gas-phase abstraction Ir(MeCp)(cod) + CH3 → Ir(cyclo[CH2CH2CHCHCH2CHCHCH])(MeCp) + CH4, cod: 1,5-cyclooctadiene; ωB97M-V//ωB97X-D3(BJ) (remark: this method missed its lab check on transition metals' reaction enthalpies); reaction enthalpy at 298 K -54.4 kJ/mol; Gibbs energy of reaction at 100 °C and 1 bar -55.3 kJ/mol; Gibbs energy of reaction at 200 °C and 1 bar -55.5 kJ/mol; Gibbs energy of reaction at 300 °C and 1 bar -55.6 kJ/mol; Gibbs energy of reaction at 400 °C and 1 bar -55.6 kJ/mol
gas-phase reaction ZnMeEt → ZnHMe + C2H4; ωB97M-V//PBE0-D3(BJ) (remark: not checked against measurements); reaction enthalpy at 298 K 99.2 kJ/mol; Gibbs energy of reaction at 298 K and 1 bar 62 kJ/mol; Gibbs energy of reaction at 500 K and 1 bar 36 kJ/mol; Gibbs energy of reaction at 700 K and 1 bar 9 kJ/mol
gas-phase reaction Al(hfac)Cl2 → Al(CF3)Cl2 + CF3C(O)CHCO, hfac: hexafluoroacetylacetonate; r²SCAN-D4//PBE0-D3(BJ) (remark: not checked against measurements); reaction enthalpy at 298 K 356.2 kJ/mol
the gas-phase protolysis SiH3N(CH3)2 + HCOOH → SiH3OCHO + HN(CH3)2; PW6B95-D3(BJ)//ωB97X-D3(BJ); reaction enthalpy at 298 K -33.2 kJ/mol